First-principles data

| compound | space group | case | theory | remark | result | experiment |
|---|---|---|---|---|---|---|
| GeSiO4 | Cc | (010) surface, 4.4 Å film | PBE | - | electron affinity 4.16 eV | - |
| Ti5Ge3 | P63/mcm, no. 193 | - | PBE | - | density of states within about 0.4 eV of the Fermi level 0.707 states/eV per atom | - |
| (0001) C40 tungsten disilicide surface | - | film 11.0 angstroms in thickness | PET-MAD-S 1.6+D3(BJ) (machine-learned potential) | - | surface energy 2.30 J/m2 | - |
| TiIrO4 | Cmmm | N substituting for O (next to 1 Ir and 2 Ti), 1 in 16 | PBE | - | density of states within about 0.4 eV of the Fermi level 0.406 states/eV per atom | - |
| (11-20) copper indium diselenide surface | P3m1, no. 156 | film 6.1 angstroms in thickness | PBEsol | - | electron affinity 4.45 eV | CuInSe2 (I-42d): electron affinity = 4.6 eV |
| (0 1 0) InGa3As3Sb surface | Cm, no. 8 | film 8.3 angstroms in thickness | PBEsol | - | mean distance to the nearest neighbour 2.490 Å; distance between the film's outermost nuclei 7.237 Å; shortest distance between two atoms 2.424 Å | - |
| (1 1 0) half-Heusler NiMnSb surface | - | film 6.3 angstroms in thickness | PBE | doubtful: the average over energy may be far from the value at the Fermi level itself, and can even change the other way | spin polarisation near the Fermi level 40.38 % | - |
| zinc metastannate | R32, no. 155 | point defect Al_Sn, on 1 of 8 sublattice sites | PBEsol | doubtful: the moment doesn't fit the electron count, so bands are partly filled on this k-mesh | net spin moment of the cell 0.856 μB; largest spin moment on one atom 0.090 μB | - |
| GeSi2N4 | P21/m, no. 11 | - | PBEsol | - | volume 11.1 Å³/atom | - |
| (11-20) ordered Al0.5Ga0.5N surface | P3m1, no. 156 | film 6.3 angstroms in thickness | PBEsol | - | theoretical band gap 2.25 eV | - |
| titanium disilicide | - | (001)-oriented film, ~9 Å thick | PBEsol | - | work function 3.72 eV | - |
| Al2SeS | - | neutral Al vacancy (next to 1 Al and 3 S) in a sheet, 36-atom cell, from the pure elements | PET-OMat-S (machine-learned potential) | - | formation energy 2.08 eV | - |
| Re3S4Cl | P-1, no. 2 | nanosheet, 2-layer stack | PBE+D3(BJ) | - | electron affinity 5.31 eV | - |
| W5Mo | Cmmm, no. 65 | - | PBE | - | volume 16.1 Å³/atom | - |
| PtNiGe2 | Pmn21, no. 31 | - | r2SCAN | - | formation energy -0.37 eV/atom | - |
| (11-20) zinc silicon phosphide surface | R3m, no. 160 | film 5.7 angstroms in thickness | PBEsol | - | work function 5.43 eV | - |
| (0 1 0) CuGaSSe surface | Cc, no. 9 | film 7.7 angstroms in thickness | PBEsol | - | surface energy 0.45 J/m2 | - |
| ε-HfH2 | I4/mmm | W substituting for Hf, 1 in 16 | PBEsol | - | substitution energy 2.83 eV | - |
| CsHfBr3 | P63/mmc | - | LDA | - | density of states within about 0.4 eV of the Fermi level 0.455 states/eV per atom | - |
| Al3Sb2P | Cmc21, no. 36 | - | PBEsol | - | formation energy -0.25 eV/atom | - |
| CdZnS2 | - | (11-20) film, about 8 Å thick (on the ordered crystal's own axes) | PBEsol | - | electron affinity 3.97 eV | - |
| Ti2CdPb | I4/mmm, no. 139 | neutral point defect Cd_i, supercell size: 32 atoms | PBE | - | density of states within about 0.4 eV of the Fermi level 0.955 states/eV per atom | - |
| (0 1 0) BiSb3SeTe5 surface | Cm, no. 8 | film 4.3 angstroms in thickness | PBE | - | ionization energy 5.01 eV | - |
| (0 1 0) W3Ag surface | Cmmm, no. 65 | film 8.8 angstroms in thickness | r2SCAN+rVV10 | - | work function 4.87 eV | - |
| Mg5ZnS2Se3Te | Pm, no. 6 | - | LDA | doubtful: it includes the strain energy of another functional's geometry | formation energy -1.08 eV/atom | - |
| C15 YIr2 | - | neutral point defect H_i, supercell size: 24 atoms | r2SCAN | doubtful: the average over energy may be far from the value at the Fermi level itself, and can even change the other way | density of states within about 0.4 eV of the Fermi level 0.651 states/eV per atom | - |
| Cu2Sb-type MnAlGe | P4/nmm | (100) surface, 9.6 Å film | PBE | - | work function 4.54 eV | - |
| L12 MnNi3 | Pm-3m | (111) surface, 6.2 Å film | PBE | - | density of states within about 0.2 eV of the Fermi level 1.226 states/eV per atom; spin polarisation near the Fermi level -38.74 %; largest spin moment on one atom 3.668 μB | - |
| SnSi2CGe2 | Imm2 | - | PET-OMAD-S (machine-learned potential) | without LO-TO splitting | highest zone-center phonon frequency 533 cm-1 | - |
| GaB2N2As | Cm, no. 8 | - | LDA | - | formation energy -0.39 eV/atom | - |
| In2GaAsP2 | P4mm, no. 99 | - | PBEsol | doubtful: it includes the strain energy of another functional's geometry | energy of mixing from In3AsP2 and Ga3AsP2 in the P4mm structure 46.27 meV/atom | - |
| CoNiSi4 | - | (11-20)-oriented film, t_film ≈ 9 Å, surface ∥ parent {110}_cubic, outermost Co → Ru | r2SCAN | - | density of states within about 0.2 eV of the Fermi level 0.358 states/eV per atom | - |